Calculated properties

formula  symmetry  case  method  remark  result
zinc-blende GaP  F-43m  interstitial Cu, with the pure elements as reservoirs  rev-vdW-DF2 with HSE06 band edges  a lower state may be missing; not checked against measurements  defect formation enthalpy with the Fermi energy at midgap 1.81 eV; energetically most favorable charge state, Fermi level halfway between VBM and CBM 1 e
Mg on Ru's site in amorphous Ru50Ta50  -  mean over sites  RPBE on r2SCAN geometries  not checked against measurements; a learned potential made the glass; only 1 site gave a value; sites were chosen for an easy hop of the host's atom  solute–vacancy binding energy for an adjacent Ru vacancy (positive = attraction) 0.06 eV; Em into a neighbouring V_Ru 0.47 eV
Si(001)-2×1 with all other surface sites capped by H  -  band of the twist of SiH2 bonded to Cl and Ge (one mode per cell) at the reacting site after the step SiH2Cl2(g) → SiH2Cl* + Cl* (at neighbouring atoms of two dimers in one row (bare Ge and bare Ge)), 2.4 nm² cell  r2SCAN+rVV10  not checked against measurements; this method's intensities are noisy on Si and Ge, and weak ones by twofold or more; the product may have lower forms  out-of-plane IR intensity per cell 3.3 km/mol
amorphous HfO2  -  reaction Hf-O + H2O → Hf-OH + H-O of one molecule with one Hf-O bond, at one 2.2 Å bond picked as typical, with the attacked Hf bonded to 6 O, and the leaving O to 4 Hf at angles of 99°, 102° and 105° to the bond  r2SCAN+rVV10  a learned potential made the glass; other bonds change too; rough, as the saddle's unstable mode wasn't resolved; the attacked bond doesn't fully break; a higher saddle may lie on the way  ZPE of the transition state minus that of the free gas and the empty glass 0.06 eV